Calculated properties

formula	symmetry	functional	volume [Å³ per atom]
Cs2PtTeO6	P-3m1	PET-OMAD-S (machine-learned potential)	19.5
Cs2RbInF6	Fm-3m	DFT-HSE06	21.7